DFT results

compound	symmetry	case	theory	remark	result
cubic Ag-Li-Bi compound AgLi₂Bi	Fm3̄m	-	LDA	doubtful: the cell's symmetry or starting geometry may have kept it from a lower structure	mean density of states in a window of roughly ±0.4 eV centred on EF 0.273 states/eV per atom
tetragonal Nb-Ir-Au compound Nb₆IrAu	P4̄m2	2/2 superlattice	PBE	-	mean density of states in a window of roughly ±0.4 eV centred on EF 0.959 states/eV per atom
hexagonal Ni-Sn compound NiSn	P6₃/mmc	-	LAK	-	mean density of states in a window of roughly ±0.4 eV centred on EF 0.475 states/eV per atom
fcc Ca	-	-	PBE	-	mean density of states in a window of roughly ±0.4 eV centred on EF 1.181 states/eV per atom
monoclinic titanium nickel cobalt silicide (TiNiCo₂Si₂)	P2₁/c	2/2 superlattice	r2SCAN	-	mean density of states in a window of roughly ±0.4 eV centred on EF 0.681 states/eV per atom
monoclinic NbWGeSi₃	Cm	-	LDA	-	mean density of states in a window of roughly ±0.4 eV centred on EF 0.265 states/eV per atom
trigonal HfMoCN	P3̄m1	4/4 superlattice	optB88-vdW	-	mean density of states in a window of roughly ±0.4 eV centred on EF 0.550 states/eV per atom
TaWMo4	Cmmm	1 + 1 superlattice	PBEsol	-	mean density of states in a window of roughly ±0.4 eV centred on EF 0.528 states/eV per atom
orthorhombic Ni-Ir compound NiIr	Pmmn	2/2 superlattice	PBEsol	-	mean density of states in a window of roughly ±0.4 eV centred on EF 1.360 states/eV per atom
orthorhombic Pd-Fe-Co-Ni compound PdFeCoNi	Pmmm	-	r2SCAN	-	mean density of states in a window of roughly ±0.4 eV centred on EF 0.562 states/eV per atom; spin polarisation near the Fermi level -54.57 %; maximum spin magnetic moment on a single atom 3.341 μ_B
cubic perovskite SrTaO3	Pm-3m	-	PBE	doubtful	mean density of states in a window of roughly ±0.4 eV centred on EF 0.225 states/eV per atom
Zr3Nb3Hg2	R32	1 + 1 superlattice	PBE	doubtful	mean density of states in a window of roughly ±0.4 eV centred on EF 1.016 states/eV per atom
tetragonal zirconium scandium ruthenium carbide (ZrScRu₆C₂)	P4/mmm	2/2 superlattice	PBE	-	mean density of states in a window of roughly ±0.4 eV centred on EF 0.462 states/eV per atom
orthorhombic TiTaSiGe	Pmm2	-	r2SCAN	-	mean density of states in a window of roughly ±0.4 eV centred on EF 0.451 states/eV per atom
Ni2In-type MnNiGe	-	-	r2SCAN	-	mean density of states in a window of roughly ±0.4 eV centred on EF 0.539 states/eV per atom; spin polarisation near the Fermi level -37.78 %; maximum spin magnetic moment on a single atom 3.604 μ_B
trigonal Fe-Co-Ni-Pd compound Fe₂Co₂NiPd	P3m1	1/1 superlattice	r2SCAN	-	mean density of states in a window of roughly ±0.4 eV centred on EF 0.996 states/eV per atom; spin polarisation near the Fermi level -72.57 %; maximum spin magnetic moment on a single atom 2.941 μ_B